{"formula": "SrPtAgGe2", "sg": "F222", "xc": "DFT (PBEsol)", "density of states N(E) averaged over approximately EF ± 0.4 eV [states/eV per atom]": 0.464, "highest Γ-point phonon frequency of the simulation cell [1/cm]": 210.2}
{"formula": "BaAg2As4", "sg": "Fddd", "case": "in the BaAg2P4 lattice", "xc": "MS1", "density of states N(E) averaged over approximately EF ± 0.4 eV [states/eV per atom]": 0.111}
{"formula": "MnNi5", "sg": "P2/m", "xc": "optB88-vdW", "density of states N(E) averaged over approximately EF ± 0.4 eV [states/eV per atom]": 1.321, "spin polarization around the Fermi energy [%]": -15.13, "maximum site-projected spin moment [μ_B]": 3.169}
{"formula": "PtSi2", "sg": "Pnnm", "xc": "DFT (PBEsol)", "density of states N(E) averaged over approximately EF ± 0.4 eV [states/eV per atom]": 0.325, "highest Γ-point phonon frequency of the simulation cell [1/cm]": 444.1}
{"formula": "LaRu2SiGeN", "sg": "I4mm", "xc": "hybrid DFT (HSE06)", "density of states N(E) averaged over approximately EF ± 0.4 eV [states/eV per atom]": 0.219, "highest Γ-point phonon frequency of the simulation cell [1/cm]": 912.4}
{"formula": "Sr2Ru4Si2AsP", "sg": "Amm2", "xc": "DFT (LDA)", "density of states N(E) averaged over approximately EF ± 0.4 eV [states/eV per atom]": 0.442, "mixing enthalpy with respect to I4mm SrRu2SiP and I4mm SrRu2SiAs [meV/atom]": 0.033}
{"formula": "ordered Ta0.25Nb0.75Se2", "sg": "R3m", "xc": "rVV10", "density of states N(E) averaged over approximately EF ± 0.4 eV [states/eV per atom]": 0.713, "highest Γ-point phonon frequency of the simulation cell [1/cm]": 260.2}
{"formula": "Al4PtNi", "sg": "P2/m", "xc": "r2SCAN-L", "density of states N(E) averaged over approximately EF ± 0.4 eV [states/eV per atom]": 0.339}
{"formula": "CuPt-ordered GaSb0.5As0.5", "case": "superlattice with 1/1 periodicity", "xc": "AM05", "density of states N(E) averaged over approximately EF ± 0.4 eV [states/eV per atom]": 0.051}
{"formula": "Cu2VTe2S2", "sg": "Cmm2", "xc": "DFT (r2SCAN)", "density of states N(E) averaged over approximately EF ± 0.4 eV [states/eV per atom]": 0.478}
{"formula": "MoRuNi2", "sg": "C2/m", "xc": "GAM", "density of states N(E) averaged over approximately EF ± 0.4 eV [states/eV per atom]": 1.013}
{"formula": "CrMoPt4", "sg": "P4/mmm", "xc": "BLYP", "density of states N(E) averaged over approximately EF ± 0.4 eV [states/eV per atom]": 0.893}
{"formula": "CrNb2CN2", "sg": "Immm", "case": "under biaxial strain of +3% in the (010) plane", "xc": "rev-vdW-DF2", "density of states N(E) averaged over approximately EF ± 0.4 eV [states/eV per atom]": 0.492, "maximum site-projected spin moment [μ_B]": 2.331}
{"formula": "ScZrIr2", "sg": "C2/m", "xc": "HISS", "density of states N(E) averaged over approximately EF ± 0.4 eV [states/eV per atom]": 0.282}
{"formula": "Ge5C", "sg": "P21", "case": "+1.5% [010] uniaxial strain", "xc": "WC", "density of states N(E) averaged over approximately EF ± 0.4 eV [states/eV per atom]": 0.268}
{"formula": "Sr4Pd4Sb3As", "sg": "Imm2", "xc": "DFT (PBEsol)", "remark": "doubtful", "density of states N(E) averaged over approximately EF ± 0.4 eV [states/eV per atom]": 0.655}